Computed values

Q: What does PBEsol give for TaVMoO<sub>8</sub> (tantalum vanadium molybdenum oxide) in Cm, no. 8?
A: The hole effective mass (harmonic mean over directions) is 2.239 m_0.

Q: What does LDA give for PbHgTe<sub>2</sub> (lead mercury telluride) in P3m1, no. 156 (remark: doubtful: the gap is so narrow that the bands may be inverted)?
A: The hole effective mass (harmonic mean over directions) is 0.368 m_0.

Q: What does PBE give for GaAl<sub>2</sub>P<sub>3</sub> (gallium aluminum phosphide) in P3m1, no. 156?
A: The hole effective mass (harmonic mean over directions) is 0.347 m_0.

Task: estimate the PBEsol result for LaBiAl<sub>2</sub>O<sub>6</sub> (lanthanum bismuth aluminum oxide) in P-3m1, no. 164.
Answer: hole effective mass (harmonic mean over directions) 1.960 m_0

Task: estimate the TPSS result for Y<sub>2</sub>ZnP<sub>2</sub>Br<sub>2</sub> in R3m, no. 160 (remark: doubtful: the gap is so narrow that the bands may be inverted).
Answer: hole effective mass (harmonic mean over directions) 2.108 m_0

Task: estimate the PBE result for Pb<sub>2</sub>Si<sub>3</sub>C<sub>5</sub> in C2, no. 5.
Answer: hole effective mass (harmonic mean over directions) 0.534 m_0

Task: estimate the PBE+D3 result for alpha-LiSiNO (-3.6% strain along [010], no Poisson relaxation).
Answer: hole effective mass (harmonic mean over directions) 2.260 m_0

Task: estimate the rev-vdW-DF2 result for Ge8SSe7 in Pm.
Answer: hole effective mass (harmonic mean over directions) 0.414 m_0

Task: estimate the r2SCAN result for Pb2NiWO6 in Fm-3m (+2% uniaxial strain along [001]) (remark: doubtful).
Answer: hole effective mass (harmonic mean over directions) 0.700 m_0

Task: estimate the r2SCAN result for Sc<sub>3</sub>YB<sub>2</sub>N<sub>6</sub> in Cm, no. 8.
Answer: hole effective mass (harmonic mean over directions) 1.512 m_0

Q: What does PBEsol give for ordered Sr<sub>0.5</sub>Ba<sub>0.5</sub>TiO<sub>3</sub> in P4/mmm, no. 123 (biaxial ε<sub>∥</sub> = +2%, (001) plane) (remark: doubtful)?
A: The hole effective mass (harmonic mean over directions) is 1.213 m_0 and the E<sub>strain</sub> is 10.62 meV per atom.

Q: What does PBE give for ordered MgZr<sub>0.5</sub>Hf<sub>0.5</sub>S<sub>3</sub> in R3, no. 146?
A: The hole effective mass (harmonic mean over directions) is 0.567 m_0.

Q: What does rev-vdW-DF2 give for In<sub>2</sub>S<sub>3</sub> (indium sulfide) in Cc, no. 9?
A: The hole effective mass (harmonic mean over directions) is 0.605 m_0.

Task: estimate the PBEsol result for TaNbO<sub>5</sub> (tantalum niobium oxide) in P2/m, no. 10 (applied [001]–[010] shear of +1.5%).
Answer: hole effective mass (harmonic mean over directions) 1.736 m_0, E<sub>strain</sub> -0.489 meV per atom and τ 0.497 GPa

Task: estimate the PBE result for Ca<sub>4</sub>ZnO<sub>5</sub> (calcium zinc oxide) in I4/mmm, no. 139 (uniaxial strain ε = -0.8% along [001]) (remark: doubtful).
Answer: hole effective mass (harmonic mean over directions) 1.131 m_0

Q: What does TASK give for InGa<sub>2</sub>P<sub>3</sub> (indium gallium phosphide) in R3, no. 146 (pressure: 3 GPa)?
A: The hole effective mass (harmonic mean over directions) is 0.304 m_0.

Q: What does PBE give for HgSO4 in Pmn2_1 (on the lattice of CdSO4) (remark: doubtful)?
A: The hole effective mass (harmonic mean over directions) is 1.370 m_0.

Task: estimate the PBEsol result for ordered Sc<sub>0.5</sub>In<sub>0.5</sub>N in C2/m, no. 12 (biaxial ε<sub>∥</sub> = +2%, (001) plane).
Answer: hole effective mass (harmonic mean over directions) 0.596 m_0, E<sub>strain</sub> 9.354 meV per atom and half-trace of the in-plane stress tensor (compression negative) 6.171 GPa

Q: What does r2SCAN give for Bi<sub>5</sub>Sb<sub>3</sub>S<sub>12</sub> in Pm, no. 6?
A: The hole effective mass (harmonic mean over directions) is 2.300 m_0.

Task: estimate the PW91 result for Ga<sub>2</sub>AlN<sub>3</sub> (gallium aluminum nitride) in P3m1, no. 156 (uniaxial strain ε = -1.5% along [11-20]).
Answer: hole effective mass (harmonic mean over directions) 0.476 m_0, E<sub>strain</sub> 2.194 meV per atom and applied uniaxial stress (σ > 0 for tension) -4.183 GPa

Task: estimate the BLYP+D3(BJ) result for MgTe in Fm-3m.
Answer: hole effective mass (harmonic mean over directions) 0.309 m_0, modulus of rigidity (Hill average) 41.16 GPa, Hill Young's modulus E<sub>H</sub> 99.07 GPa, polycrystalline Poisson's ratio ν (Hill average) 0.203, longitudinal sound speed in the polycrystalline material 4.705 km s⁻¹ and transverse acoustic velocity v<sub>T</sub> in polycrystalline form 2.871 km s⁻¹

Q: What does mBJ give for ordered Sn<sub>0.5</sub>Ge<sub>0.25</sub>Si<sub>0.25</sub>O<sub>2</sub> in Cmm2, no. 35?
A: The hole effective mass (harmonic mean over directions) is 1.914 m_0.

Q: What does PBEsol give for NbVO<sub>5</sub> (niobium vanadium oxide) in Cm, no. 8 (biaxial ε<sub>∥</sub> = -1.2%, (001) plane) (remark: doubtful)?
A: The hole effective mass (harmonic mean over directions) is 2.082 m_0.

Q: What does PBE give for GeSi3 in P3m1 (at 2 GPa)?
A: The hole effective mass (harmonic mean over directions) is 0.212 m_0.

Q: What does PBEsol give for cesium silver indium chloride double perovskite in Fm-3m, no. 225 (remark: doubtful)?
A: The hole effective mass (harmonic mean over directions) is 0.617 m_0.

Q: What does PW91 give for PbCdF<sub>4</sub> (lead cadmium fluoride) in P4/mmm, no. 123 (uniaxial strain ε = -1.5% along [110])?
A: The hole effective mass (harmonic mean over directions) is 2.369 m_0.

Q: What does r2SCAN give for K<sub>2</sub>Se<sub>3</sub> (potassium triselenide) in Cmc2<sub>1</sub>, no. 36 (biaxial ε<sub>∥</sub> = -3%, (010) plane)?
A: The hole effective mass (harmonic mean over directions) is 1.469 m_0, the E<sub>strain</sub> is 6.344 meV per atom and the half-trace of the in-plane stress tensor (compression negative) is -1.118 GPa.

Task: estimate the PBE result for Hf<sub>3</sub>Si<sub>3</sub>N<sub>8</sub> in R3, no. 146.
Answer: hole effective mass (harmonic mean over directions) 1.978 m_0

Task: estimate the GFN1-xTB (tight binding) result for HfGeSi4N8 in R3m (-3% biaxial strain in the (10-10) plane).
Answer: hole effective mass (harmonic mean over directions) 1.109 m_0, E<sub>strain</sub> 26.52 meV per atom and half-trace of the in-plane stress tensor (compression negative) -15.42 GPa

Q: What does PBEsol give for Te<sub>2</sub>MoO<sub>9</sub> in P-3m1, no. 164 (pressure: 9 GPa) (remark: doubtful)?
A: The hole effective mass (harmonic mean over directions) is 1.246 m_0.

Task: estimate the TPSS result for 4H-silicon carbide in P6<sub>3</sub>mc, no. 186.
Answer: hole effective mass (harmonic mean over directions) 0.631 m_0
Experiment gives it a hole mass of 1 m_e (4H, density-of-states).

Q: What does LDA give for cubic perovskite CsCdF3 in Pm-3m (remark: doubtful)?
A: The hole effective mass (harmonic mean over directions) is 0.974 m_0.